Relaxed structures from a DFT study of the reaction NH2* → NH* + H* (decomposition of an adsorbed fragment; the group's H moves to a surface Ge atom that is two bonds from its site, and its N atom bonds to a surface Ge atom that is bonded to its site) at the two atoms of one dimer (Si-NH2 and Si-H) on otherwise clean Si0.5Ge0.5(001)-2×1, strained to the lattice of Si (−2.0%)

They can include metastable forms and reference structures, such as a clean host or a free molecule. Learned potentials proposed many of the starting structures, and made any amorphous part.

A slab (Ge55H35NSi57), relaxed in r2SCAN+rVV10 with the first 64 atoms held:
148
Lattice="15.3748 0 0 0 15.3748 0 0 0 25" pbc="T T F"
H 1.922 0.803 6.033
H 5.766 0.766 6
H 9.609 0.803 6.033
H 13.453 0.766 6
H 1.922 3.04 6.033
H 9.609 3.04 6.033
H 5.766 3.078 6
H 13.453 3.078 6
H 1.922 4.647 6.033
H 5.766 4.647 6.033
H 9.609 4.61 6
H 13.453 4.61 6
H 1.922 6.884 6.033
H 5.766 6.884 6.033
H 9.609 6.921 6
H 13.453 6.921 6
H 1.922 8.453 6
H 5.766 8.453 6
H 9.609 8.453 6
H 13.453 8.491 6.033
H 13.453 10.728 6.033
H 1.922 10.765 6
H 5.766 10.765 6
H 9.609 10.765 6
H 1.922 12.335 6.033
H 5.766 12.335 6.033
H 9.609 12.297 6
H 13.453 12.335 6.033
H 1.922 14.571 6.033
H 5.766 14.571 6.033
H 9.609 14.609 6
H 13.453 14.571 6.033
Si 1.922 1.922 7.018
Ge 5.766 1.922 7.018
Si 9.609 1.922 7.018
Ge 13.453 1.922 7.018
Si 1.922 5.766 7.018
Si 5.766 5.766 7.018
Ge 9.609 5.766 7.018
Ge 13.453 5.766 7.018
Ge 1.922 9.609 7.018
Ge 5.766 9.609 7.018
Ge 9.609 9.609 7.018
Si 13.453 9.609 7.018
Si 1.922 13.453 7.018
Si 5.766 13.453 7.018
Ge 9.609 13.453 7.018
Si 13.453 13.453 7.018
Si 0 1.922 8.424
Ge 3.844 1.922 8.424
Si 7.687 1.922 8.424
Ge 11.531 1.922 8.424
Ge 0 5.766 8.424
Si 3.844 5.766 8.424
Ge 7.687 5.766 8.424
Ge 11.531 5.766 8.424
Ge 0 9.609 8.424
Si 3.844 9.609 8.424
Si 7.687 9.609 8.424
Si 11.531 9.609 8.424
Ge 0 13.453 8.424
Ge 3.844 13.453 8.424
Si 7.687 13.453 8.424
Si 11.531 13.453 8.424
Si 7.67 0 9.795
Si 15.32 0.027 9.813
Ge 7.672 3.821 9.84
Ge 15.333 3.812 9.842
Si 3.891 3.864 9.783
Si 11.589 3.852 9.836
Ge 3.829 7.686 9.815
Ge 7.665 7.713 9.844
Ge 11.544 7.718 9.844
Si 15.349 7.686 9.818
Ge 3.866 11.508 9.822
Si 7.712 11.523 9.778
Si 11.553 11.526 9.784
Si 15.369 11.537 9.806
Ge 3.842 0.001 9.878
Ge 11.542 15.341 9.865
Si 1.851 0.035 11.145
Ge 1.98 3.811 11.143
Si 1.871 7.718 11.138
Si 1.903 11.517 11.114
Si 9.628 11.509 11.123
Ge 9.655 3.828 11.193
Si 9.599 7.719 11.18
Si 9.557 15.366 11.169
Ge 5.798 0.015 11.331
Si 13.467 0 11.296
Ge 5.734 3.819 11.31
Si 13.441 3.814 11.297
Ge 5.738 7.682 11.331
Ge 13.483 7.707 11.314
Ge 5.823 11.555 11.261
Ge 13.474 11.559 11.257
Si 1.926 1.896 12.533
Si 9.556 1.887 12.531
Ge 1.923 5.791 12.527
Si 1.899 9.633 12.459
Si 9.661 9.6 12.519
Si 9.593 13.417 12.473
Ge 1.905 13.452 12.486
Ge 9.646 5.83 12.588
Si 13.439 1.909 12.679
Ge 5.69 9.648 12.748
Si 13.511 9.655 12.704
Si 13.494 13.478 12.712
Ge 5.765 5.746 12.796
Ge 13.494 5.723 12.76
Ge 5.787 13.441 12.807
Ge 5.772 1.923 12.855
Ge 0.034 1.851 14.043
Ge 11.453 1.989 14.016
Si 0.1 9.538 13.992
Ge 11.531 9.645 14.024
Si 3.657 9.718 14.028
Si 7.73 9.697 13.978
Ge 11.469 13.322 14.007
Si 3.707 2.004 14.078
Ge 11.495 5.706 14.149
Si 0.099 5.893 14.102
Si 3.738 13.287 14.071
Si 0.051 13.56 14.065
Si 7.831 13.552 14.081
Ge 7.843 1.953 14.179
Ge 7.765 5.534 14.188
Ge 3.769 5.632 14.205
Si 0.954 3.874 14.844
Si 2.808 7.694 14.801
Si 0.95 11.553 14.773
Si 8.791 11.59 14.825
Si 8.297 7.682 14.949
Ge 2.86 15.326 14.881
Ge 10.493 15.339 14.889
Si 10.758 3.808 15.386
Si 11.325 7.707 15.386
Si 0.577 7.751 15.502
Si 8.215 15.352 15.571
Ge 3.214 3.746 15.745
Ge 3.22 11.497 15.66
Ge 11.061 11.493 15.657
Ge 0.477 15.359 15.689
Ge 8.304 3.76 15.863
N 9.654 7.862 15.978
H 9.587 8.715 16.534
H 11.554 3.739 16.649
H 12.229 7.771 16.568

A slab (Ge55H35NSi57), relaxed in r2SCAN+rVV10 with the first 64 atoms held:
148
Lattice="15.3748 0 0 0 15.3748 0 0 0 25" pbc="T T F"
H 1.922 0.803 6.033
H 5.766 0.766 6
H 9.609 0.803 6.033
H 13.453 0.766 6
H 1.922 3.04 6.033
H 9.609 3.04 6.033
H 5.766 3.078 6
H 13.453 3.078 6
H 1.922 4.647 6.033
H 5.766 4.647 6.033
H 9.609 4.61 6
H 13.453 4.61 6
H 1.922 6.884 6.033
H 5.766 6.884 6.033
H 9.609 6.922 6
H 13.453 6.922 6
H 1.922 8.453 6
H 5.766 8.453 6
H 9.609 8.453 6
H 13.453 8.491 6.033
H 13.453 10.728 6.033
H 1.922 10.765 6
H 5.766 10.765 6
H 9.609 10.765 6
H 1.922 12.335 6.033
H 5.766 12.335 6.033
H 9.609 12.297 6
H 13.453 12.335 6.033
H 1.922 14.571 6.033
H 5.766 14.571 6.033
H 9.609 14.609 6
H 13.453 14.571 6.033
Si 1.922 1.922 7.018
Ge 5.766 1.922 7.018
Si 9.609 1.922 7.018
Ge 13.453 1.922 7.018
Si 1.922 5.766 7.018
Si 5.766 5.766 7.018
Ge 9.609 5.766 7.018
Ge 13.453 5.766 7.018
Ge 1.922 9.609 7.018
Ge 5.766 9.609 7.018
Ge 9.609 9.609 7.018
Si 13.453 9.609 7.018
Si 1.922 13.453 7.018
Si 5.766 13.453 7.018
Ge 9.609 13.453 7.018
Si 13.453 13.453 7.018
Si 0 1.922 8.424
Ge 3.844 1.922 8.424
Si 7.687 1.922 8.424
Ge 11.531 1.922 8.424
Ge 0 5.766 8.424
Si 3.844 5.766 8.424
Ge 7.687 5.766 8.424
Ge 11.531 5.766 8.424
Ge 0 9.609 8.424
Si 3.844 9.609 8.424
Si 7.687 9.609 8.424
Si 11.531 9.609 8.424
Ge 0 13.453 8.424
Ge 3.844 13.453 8.424
Si 7.687 13.453 8.424
Si 11.531 13.453 8.424
Si 7.673 0 9.794
Si 15.326 0.027 9.81
Ge 7.659 3.822 9.842
Ge 15.317 3.815 9.845
Si 3.877 3.862 9.782
Ge 3.83 7.684 9.818
Ge 11.542 7.714 9.848
Si 15.348 7.685 9.822
Si 0.001 11.534 9.811
Ge 3.877 11.504 9.827
Si 7.707 11.527 9.768
Si 11.579 11.535 9.765
Si 11.56 3.862 9.854
Ge 7.67 7.712 9.85
Ge 11.55 15.341 9.859
Ge 3.844 15.373 9.877
Si 1.855 0.028 11.145
Ge 1.966 3.81 11.143
Si 1.872 7.713 11.141
Si 1.913 11.512 11.119
Si 9.647 11.57 11.06
Si 9.567 0.018 11.156
Ge 9.617 3.886 11.228
Si 9.603 7.731 11.193
Si 13.475 0.001 11.289
Ge 5.719 3.8 11.307
Si 13.423 3.822 11.305
Ge 5.74 7.657 11.335
Ge 13.48 7.701 11.32
Ge 5.835 11.524 11.275
Ge 13.482 11.55 11.267
Ge 5.799 15.369 11.328
Si 9.703 9.69 12.42
Si 1.926 1.892 12.526
Si 9.559 1.906 12.518
Ge 1.904 5.786 12.534
Si 1.916 9.626 12.463
Ge 1.914 13.447 12.492
Si 9.609 13.443 12.452
Si 13.443 1.909 12.674
Ge 9.578 5.885 12.676
Si 13.517 9.641 12.721
Si 13.505 13.483 12.704
Ge 5.765 1.898 12.85
Ge 5.73 5.716 12.8
Ge 13.481 5.727 12.784
Ge 5.714 9.606 12.771
Ge 5.795 13.419 12.806
Si 7.833 9.645 13.887
Ge 0.038 1.861 14.036
Ge 11.456 1.998 14.003
Si 0.115 9.543 13.996
Si 3.671 9.692 14.043
Ge 11.507 9.715 14.008
Ge 11.482 13.333 13.99
Si 3.702 1.987 14.073
Si 0.087 5.905 14.122
Si 3.75 13.27 14.079
Si 7.853 13.494 14.054
Si 0.055 13.57 14.069
Ge 7.846 1.845 14.156
Ge 3.747 5.616 14.217
Ge 11.474 5.721 14.178
Ge 7.665 5.41 14.262
Si 0.95 3.883 14.849
Si 2.797 7.678 14.815
Si 8.833 11.531 14.792
Si 0.957 11.564 14.776
Ge 2.86 15.307 14.881
Ge 10.494 15.34 14.87
Si 8.678 7.847 15.045
Si 11.024 7.773 15.294
Si 10.754 3.792 15.39
Si 0.569 7.762 15.52
Si 8.222 15.272 15.573
N 7.515 6.798 15.668
Ge 3.227 11.483 15.665
Ge 11.093 11.528 15.685
Ge 0.478 15.369 15.688
Ge 8.308 3.61 15.847
Ge 3.208 3.725 15.751
H 7.719 6.292 16.528
H 11.54 3.716 16.659
H 11.427 7.893 16.726

A slab (Ge55H35NSi57), relaxed in r2SCAN+rVV10 with the first 64 atoms held:
148
Lattice="15.3748 0 0 0 15.3748 0 0 0 25" pbc="T T F"
H 1.922 0.803 6.033
H 5.766 0.766 6
H 9.609 0.803 6.033
H 13.453 0.766 6
H 1.922 3.04 6.033
H 9.609 3.04 6.033
H 5.766 3.078 6
H 13.453 3.078 6
H 1.922 4.647 6.033
H 5.766 4.647 6.033
H 9.609 4.61 6
H 13.453 4.61 6
H 1.922 6.884 6.033
H 5.766 6.884 6.033
H 9.609 6.922 6
H 13.453 6.922 6
H 1.922 8.453 6
H 5.766 8.453 6
H 9.609 8.453 6
H 13.453 8.491 6.033
H 13.453 10.728 6.033
H 1.922 10.765 6
H 5.766 10.765 6
H 9.609 10.765 6
H 1.922 12.335 6.033
H 5.766 12.335 6.033
H 9.609 12.297 6
H 13.453 12.335 6.033
H 1.922 14.571 6.033
H 5.766 14.571 6.033
H 9.609 14.609 6
H 13.453 14.571 6.033
Si 1.922 1.922 7.018
Ge 5.766 1.922 7.018
Si 9.609 1.922 7.018
Ge 13.453 1.922 7.018
Si 1.922 5.766 7.018
Si 5.766 5.766 7.018
Ge 9.609 5.766 7.018
Ge 13.453 5.766 7.018
Ge 1.922 9.609 7.018
Ge 5.766 9.609 7.018
Ge 9.609 9.609 7.018
Si 13.453 9.609 7.018
Si 1.922 13.453 7.018
Si 5.766 13.453 7.018
Ge 9.609 13.453 7.018
Si 13.453 13.453 7.018
Si 0 1.922 8.424
Ge 3.844 1.922 8.424
Si 7.687 1.922 8.424
Ge 11.531 1.922 8.424
Ge 0 5.766 8.424
Si 3.844 5.766 8.424
Ge 7.687 5.766 8.424
Ge 11.531 5.766 8.424
Ge 0 9.609 8.424
Si 3.844 9.609 8.424
Si 7.687 9.609 8.424
Si 11.531 9.609 8.424
Ge 0 13.453 8.424
Ge 3.844 13.453 8.424
Si 7.687 13.453 8.424
Si 11.531 13.453 8.424
Si 15.322 0.028 9.81
Ge 7.665 3.816 9.833
Ge 15.319 3.816 9.847
Si 3.872 3.862 9.774
Si 11.576 3.853 9.836
Ge 3.85 7.685 9.831
Ge 11.541 7.715 9.849
Si 15.353 7.685 9.822
Ge 3.87 11.508 9.824
Si 7.705 11.528 9.769
Si 11.571 11.535 9.771
Si 15.369 11.535 9.813
Si 7.668 15.373 9.797
Ge 3.839 -0.001 9.878
Ge 7.679 7.714 9.854
Ge 11.538 15.339 9.866
Si 1.849 0.03 11.146
Ge 1.968 3.812 11.144
Si 1.88 7.716 11.139
Si 1.907 11.515 11.118
Si 9.637 11.544 11.075
Ge 9.641 3.847 11.187
Si 9.607 7.704 11.204
Si 9.553 15.37 11.173
Ge 5.793 0.004 11.329
Si 13.469 0.009 11.288
Ge 5.715 3.786 11.283
Si 13.424 3.829 11.306
Ge 13.482 7.705 11.315
Ge 5.828 11.538 11.269
Ge 13.474 11.552 11.272
Ge 5.768 7.652 11.366
Si 9.705 9.656 12.441
Si 1.922 1.894 12.528
Si 9.554 1.901 12.515
Ge 1.902 5.79 12.534
Si 1.918 9.629 12.46
Ge 1.907 13.448 12.493
Si 9.596 13.417 12.482
Ge 9.547 5.809 12.618
Si 13.435 1.916 12.675
Si 13.512 9.639 12.724
Si 13.504 13.493 12.702
Ge 5.756 5.672 12.794
Ge 13.465 5.738 12.785
Ge 5.725 9.635 12.778
Ge 5.786 13.434 12.809
Ge 5.765 1.911 12.851
Si 7.838 9.924 13.89
Ge 0.033 1.87 14.034
Ge 11.447 2.012 14.004
Si 0.117 9.55 13.991
Si 3.673 9.708 14.043
Ge 11.51 9.728 14.025
Ge 11.488 13.356 14.005
Si 3.699 1.994 14.074
Ge 11.426 5.709 14.14
Si 0.078 5.913 14.12
Si 3.74 13.278 14.083
Si 0.048 13.579 14.074
Si 7.815 13.64 14.097
Ge 7.844 1.966 14.157
Ge 7.718 5.396 14.239
Ge 3.757 5.609 14.208
Si 0.946 3.892 14.846
Si 2.812 7.68 14.804
Si 0.951 11.573 14.777
Si 8.882 11.756 14.8
Ge 2.854 15.317 14.883
Ge 10.474 15.363 14.872
Si 8.64 8.136 15.05
Si 10.959 7.762 15.249
N 7.461 6.992 15.335
H 6.495 7.311 15.324
Si 10.735 3.806 15.403
Si 0.584 7.769 15.511
Si 8.199 0.034 15.572
Ge 0.472 0.007 15.69
Ge 3.22 11.491 15.67
Ge 11.128 11.555 15.707
Ge 3.201 3.73 15.752
Ge 8.295 3.687 15.901
H 11.556 3.738 16.65
H 11.299 7.848 16.7

A slab (Ge55H35NSi57), relaxed in r2SCAN+rVV10 with the first 64 atoms held:
148
Lattice="15.3748 0 0 0 15.3748 0 0 0 25" pbc="T T F"
H 1.922 0.803 6.033
H 5.766 0.766 6
H 9.609 0.803 6.033
H 13.453 0.766 6
H 1.922 3.04 6.033
H 9.609 3.04 6.033
H 5.766 3.078 6
H 13.453 3.078 6
H 1.922 4.647 6.033
H 5.766 4.647 6.033
H 9.609 4.61 6
H 13.453 4.61 6
H 1.922 6.884 6.033
H 5.766 6.884 6.033
H 9.609 6.922 6
H 13.453 6.922 6
H 1.922 8.453 6
H 5.766 8.453 6
H 9.609 8.453 6
H 13.453 8.491 6.033
H 13.453 10.728 6.033
H 1.922 10.765 6
H 5.766 10.765 6
H 9.609 10.765 6
H 1.922 12.335 6.033
H 5.766 12.335 6.033
H 9.609 12.297 6
H 13.453 12.335 6.033
H 1.922 14.571 6.033
H 5.766 14.571 6.033
H 9.609 14.609 6
H 13.453 14.571 6.033
Si 1.922 1.922 7.018
Ge 5.766 1.922 7.018
Si 9.609 1.922 7.018
Ge 13.453 1.922 7.018
Si 1.922 5.766 7.018
Si 5.766 5.766 7.018
Ge 9.609 5.766 7.018
Ge 13.453 5.766 7.018
Ge 1.922 9.609 7.018
Ge 5.766 9.609 7.018
Ge 9.609 9.609 7.018
Si 13.453 9.609 7.018
Si 1.922 13.453 7.018
Si 5.766 13.453 7.018
Ge 9.609 13.453 7.018
Si 13.453 13.453 7.018
Si 0 1.922 8.424
Ge 3.844 1.922 8.424
Si 7.687 1.922 8.424
Ge 11.531 1.922 8.424
Ge 0 5.766 8.424
Si 3.844 5.766 8.424
Ge 7.687 5.766 8.424
Ge 11.531 5.766 8.424
Ge 0 9.609 8.424
Si 3.844 9.609 8.424
Si 7.687 9.609 8.424
Si 11.531 9.609 8.424
Ge 0 13.453 8.424
Ge 3.844 13.453 8.424
Si 7.687 13.453 8.424
Si 11.531 13.453 8.424
Si 7.672 0.002 9.781
Si 15.338 0.032 9.805
Ge 7.686 3.812 9.839
Si 11.613 3.845 9.826
Ge 15.338 3.818 9.846
Si 3.902 3.868 9.788
Ge 3.8 7.682 9.808
Ge 7.653 7.714 9.848
Si 15.327 7.685 9.821
Ge 3.893 11.498 9.848
Si 7.698 11.525 9.779
Si 11.539 11.527 9.792
Si 15.363 11.532 9.816
Ge 11.576 15.35 9.841
Ge 3.837 0 9.863
Ge 11.494 7.731 9.868
Si 1.861 0.026 11.146
Si 9.589 0.015 11.108
Ge 1.987 3.816 11.146
Si 1.847 7.705 11.14
Si 1.907 11.505 11.115
Si 9.604 11.506 11.121
Ge 9.685 3.823 11.168
Si 9.549 7.778 11.237
Si 13.491 0.026 11.28
Ge 5.756 3.83 11.316
Si 13.45 3.848 11.311
Ge 5.704 7.641 11.306
Ge 13.456 7.707 11.314
Ge 5.857 11.472 11.327
Ge 13.457 11.538 11.273
Ge 5.788 15.36 11.3
Si 9.605 13.463 12.384
Si 1.938 1.893 12.519
Si 9.614 1.871 12.518
Ge 1.917 5.785 12.549
Ge 9.656 5.802 12.529
Si 1.886 9.62 12.458
Ge 1.919 13.441 12.489
Si 9.492 9.689 12.614
Si 13.463 1.933 12.675
Si 13.473 9.629 12.741
Si 13.545 13.5 12.668
Ge 5.729 1.903 12.806
Ge 5.777 5.739 12.825
Ge 13.465 5.756 12.801
Ge 5.763 9.515 12.81
Ge 5.784 13.431 12.792
Ge 11.495 13.501 13.886
Si 7.867 13.765 13.945
Ge 0.059 1.879 14.03
Si 0.088 9.54 14.003
Ge 11.432 9.525 14.004
Si 3.668 9.661 14
Ge 7.804 1.82 14.105
Si 3.699 1.984 14.08
Ge 11.509 2.131 14.056
Si 0.081 5.921 14.129
Si 3.752 13.265 14.081
Si 0.066 13.581 14.073
Ge 3.774 5.622 14.226
Ge 11.44 5.771 14.164
Ge 7.818 5.901 14.15
Si 7.716 9.305 14.227
Si 0.961 3.907 14.845
Si 2.787 7.672 14.816
Si 0.945 11.56 14.771
Ge 10.54 0.105 14.887
Ge 8.767 3.855 14.943
Ge 2.862 15.301 14.886
Si 8.587 11.873 14.95
Ge 10.94 11.559 15.234
N 7.453 10.692 15.33
Si 10.736 7.697 15.37
Si 0.563 7.767 15.532
H 6.488 10.984 15.461
Si 8.247 0.005 15.648
Si 11.061 3.889 15.635
Ge 3.222 11.452 15.634
Ge 0.48 0.012 15.69
Si 8.334 7.63 15.721
Ge 3.216 3.73 15.752
H 11.45 7.793 16.678
H 11.334 11.668 16.713

A slab (Ge55H35NSi57), relaxed in r2SCAN+rVV10 with the first 64 atoms held:
148
Lattice="15.3748 0 0 0 15.3748 0 0 0 25" pbc="T T F"
H 1.922 0.803 6.033
H 5.766 0.766 6
H 9.609 0.803 6.033
H 13.453 0.766 6
H 1.922 3.04 6.033
H 9.609 3.04 6.033
H 5.766 3.078 6
H 13.453 3.078 6
H 1.922 4.647 6.033
H 5.766 4.647 6.033
H 9.609 4.61 6
H 13.453 4.61 6
H 1.922 6.884 6.033
H 5.766 6.884 6.033
H 9.609 6.922 6
H 13.453 6.922 6
H 1.922 8.453 6
H 5.766 8.453 6
H 9.609 8.453 6
H 13.453 8.491 6.033
H 13.453 10.728 6.033
H 1.922 10.765 6
H 5.766 10.765 6
H 9.609 10.765 6
H 1.922 12.335 6.033
H 5.766 12.335 6.033
H 9.609 12.297 6
H 13.453 12.335 6.033
H 1.922 14.571 6.033
H 5.766 14.571 6.033
H 9.609 14.609 6
H 13.453 14.571 6.033
Si 1.922 1.922 7.018
Ge 5.766 1.922 7.018
Si 9.609 1.922 7.018
Ge 13.453 1.922 7.018
Si 1.922 5.766 7.018
Si 5.766 5.766 7.018
Ge 9.609 5.766 7.018
Ge 13.453 5.766 7.018
Ge 1.922 9.609 7.018
Ge 5.766 9.609 7.018
Ge 9.609 9.609 7.018
Si 13.453 9.609 7.018
Si 1.922 13.453 7.018
Si 5.766 13.453 7.018
Ge 9.609 13.453 7.018
Si 13.453 13.453 7.018
Si 0 1.922 8.424
Ge 3.844 1.922 8.424
Si 7.687 1.922 8.424
Ge 11.531 1.922 8.424
Ge 0 5.766 8.424
Si 3.844 5.766 8.424
Ge 7.687 5.766 8.424
Ge 11.531 5.766 8.424
Ge 0 9.609 8.424
Si 3.844 9.609 8.424
Si 7.687 9.609 8.424
Si 11.531 9.609 8.424
Ge 0 13.453 8.424
Ge 3.844 13.453 8.424
Si 7.687 13.453 8.424
Si 11.531 13.453 8.424
Si 15.311 0.03 9.814
Ge 7.67 3.82 9.849
Si 3.898 3.873 9.803
Ge 3.819 7.678 9.803
Ge 7.662 7.711 9.836
Ge 11.573 7.695 9.819
Si 15.359 7.681 9.817
Si 0.006 11.536 9.811
Ge 3.873 11.514 9.82
Si 7.703 11.532 9.764
Si 11.59 11.551 9.75
Si 7.665 15.37 9.806
Ge 15.31 3.817 9.852
Si 11.563 3.859 9.862
Ge 11.51 15.332 9.888
Ge 3.841 15.368 9.886
Si 9.661 11.585 11.027
Si 1.843 0.031 11.146
Ge 1.967 3.813 11.141
Si 1.876 7.714 11.143
Si 9.628 7.665 11.114
Si 1.916 11.514 11.12
Ge 9.623 3.85 11.248
Si 9.521 15.311 11.225
Si 13.453 0.016 11.3
Si 13.418 3.838 11.329
Ge 5.719 7.657 11.306
Ge 13.496 7.689 11.307
Ge 5.822 11.564 11.265
Ge 13.483 11.558 11.259
Ge 5.758 3.853 11.351
Ge 5.798 15.347 11.353
Si 9.793 9.639 12.24
Si 1.909 1.897 12.525
Ge 1.901 5.785 12.533
Si 1.941 9.628 12.466
Ge 1.898 13.45 12.494
Si 9.564 1.865 12.553
Si 9.504 13.355 12.556
Si 13.416 1.923 12.704
Ge 9.558 5.861 12.662
Ge 5.705 9.619 12.696
Si 13.564 9.633 12.687
Si 13.503 13.489 12.699
Ge 5.712 1.912 12.833
Ge 13.447 5.751 12.819
Ge 5.786 5.787 12.873
Ge 5.822 13.413 12.881
Si 7.918 9.655 13.516
Ge 11.53 9.592 13.895
Ge 0.027 1.874 14.043
Si 0.137 9.549 13.991
Si 3.706 9.701 14.043
Ge 11.466 13.419 13.959
Si 3.672 1.994 14.086
Ge 11.44 2.071 14.083
Si 0.081 5.921 14.124
Si 3.735 13.274 14.077
Si 0.043 13.577 14.077
Ge 7.771 1.785 14.16
Ge 3.746 5.631 14.206
Ge 11.418 5.752 14.217
Si 7.817 13.327 14.28
Ge 7.714 6.059 14.414
Si 2.807 7.695 14.813
Si 0.958 11.573 14.777
Ge 10.494 0.017 14.931
Si 0.942 3.899 14.851
Ge 2.843 15.306 14.888
Ge 8.707 3.89 15.04
Si 8.462 11.121 15.207
Si 10.883 7.803 15.307
Si 8.54 8.316 15.277
Ge 10.863 11.475 15.25
Si 0.582 7.775 15.522
Si 8.23 15.262 15.646
Ge 0.463 0.005 15.693
Si 11.008 3.855 15.662
Ge 3.227 11.489 15.663
Ge 3.199 3.746 15.751
N 8.16 9.723 16.324
H 11.438 7.996 16.681
H 11.484 11.428 16.655
H 8.335 9.753 17.324

A slab (Ge55H37NSi57), relaxed in r2SCAN+rVV10 with the first 64 atoms held:
150
Lattice="15.3748 0 0 0 15.3748 0 0 0 25" pbc="T T F"
H 1.922 0.803 6.033
H 5.766 0.766 6
H 9.609 0.803 6.033
H 13.453 0.766 6
H 1.922 3.04 6.033
H 9.609 3.04 6.033
H 5.766 3.078 6
H 13.453 3.078 6
H 1.922 4.647 6.033
H 5.766 4.647 6.033
H 9.609 4.61 6
H 13.453 4.61 6
H 1.922 6.884 6.033
H 5.766 6.884 6.033
H 9.609 6.921 6
H 13.453 6.921 6
H 1.922 8.453 6
H 5.766 8.453 6
H 9.609 8.453 6
H 13.453 8.491 6.033
H 13.453 10.728 6.033
H 1.922 10.765 6
H 5.766 10.765 6
H 9.609 10.765 6
H 1.922 12.335 6.033
H 5.766 12.335 6.033
H 9.609 12.297 6
H 13.453 12.335 6.033
H 1.922 14.571 6.033
H 5.766 14.571 6.033
H 9.609 14.609 6
H 13.453 14.571 6.033
Si 1.922 1.922 7.018
Ge 5.766 1.922 7.018
Si 9.609 1.922 7.018
Ge 13.453 1.922 7.018
Si 1.922 5.766 7.018
Si 5.766 5.766 7.018
Ge 9.609 5.766 7.018
Ge 13.453 5.766 7.018
Ge 1.922 9.609 7.018
Ge 5.766 9.609 7.018
Ge 9.609 9.609 7.018
Si 13.453 9.609 7.018
Si 1.922 13.453 7.018
Si 5.766 13.453 7.018
Ge 9.609 13.453 7.018
Si 13.453 13.453 7.018
Si 0 1.922 8.424
Ge 3.844 1.922 8.424
Si 7.687 1.922 8.424
Ge 11.531 1.922 8.424
Ge 0 5.766 8.424
Si 3.844 5.766 8.424
Ge 7.687 5.766 8.424
Ge 11.531 5.766 8.424
Ge 0 9.609 8.424
Si 3.844 9.609 8.424
Si 7.687 9.609 8.424
Si 11.531 9.609 8.424
Ge 0 13.453 8.424
Ge 3.844 13.453 8.424
Si 7.687 13.453 8.424
Si 11.531 13.453 8.424
Si 7.677 0.001 9.783
Si 15.32 0.027 9.811
Ge 7.677 3.82 9.836
Si 11.583 3.846 9.838
Ge 15.324 3.812 9.843
Si 3.885 3.866 9.782
Ge 3.835 7.688 9.821
Ge 7.668 7.713 9.848
Ge 11.547 7.72 9.842
Si 15.352 7.688 9.818
Ge 3.868 11.504 9.828
Si 7.71 11.525 9.778
Si 11.549 11.531 9.787
Si 15.355 11.536 9.817
Ge 11.558 15.343 9.858
Ge 3.83 15.373 9.872
Si 1.848 0.026 11.15
Ge 1.973 3.811 11.14
Si 1.873 7.714 11.14
Si 1.899 11.51 11.114
Si 9.622 11.513 11.123
Si 9.567 15.365 11.146
Ge 9.648 3.842 11.198
Si 9.607 7.721 11.178
Si 13.478 0.001 11.302
Ge 5.738 3.838 11.299
Si 13.435 3.812 11.302
Ge 5.743 7.691 11.345
Ge 13.487 7.719 11.311
Ge 5.829 11.518 11.271
Ge 13.458 11.561 11.281
Ge 5.798 15.369 11.301
Si 1.926 1.895 12.524
Si 9.633 1.879 12.512
Ge 1.922 5.785 12.533
Si 1.904 9.627 12.461
Si 9.648 9.611 12.511
Ge 1.901 13.441 12.494
Si 9.651 13.436 12.456
Ge 9.637 5.831 12.577
Si 13.428 1.91 12.69
Ge 13.502 5.736 12.744
Si 13.483 9.649 12.731
Si 13.465 13.49 12.732
Ge 5.716 1.91 12.794
Ge 5.759 5.747 12.807
Ge 5.75 9.633 12.807
Ge 5.765 13.432 12.78
Ge 11.451 1.845 14.047
Ge 0.037 1.866 14.032
Si 0.098 9.552 13.988
Si 7.82 9.621 14.031
Si 3.672 9.706 14.026
Ge 11.484 9.662 14.049
Si 7.825 13.429 14.025
Ge 11.437 13.468 14.046
Ge 7.795 1.916 14.087
Si 3.692 1.996 14.082
Ge 7.788 5.798 14.144
Ge 11.51 5.784 14.119
Si 0.091 5.912 14.108
Si 3.737 13.271 14.08
Si 0.037 13.574 14.069
Ge 3.765 5.631 14.212
Si 0.948 3.892 14.837
Si 2.801 7.694 14.804
Si 8.864 11.535 14.843
Si 0.942 11.57 14.777
Ge 2.857 15.31 14.882
Si 8.862 15.328 14.867
Si 10.937 3.805 15.296
Ge 8.512 3.837 15.4
Si 11.256 7.743 15.435
Si 0.573 7.769 15.505
Si 8.104 7.766 15.457
Ge 0.478 0.001 15.684
Ge 3.205 3.745 15.746
Ge 3.216 11.481 15.662
Ge 11.113 11.562 15.651
Ge 11.118 15.34 15.68
N 9.679 7.743 16.183
H 12.247 7.788 16.545
H 7.109 7.841 16.563
H 11.498 3.759 16.678
H 7.942 3.774 16.825
H 9.687 7.827 17.191
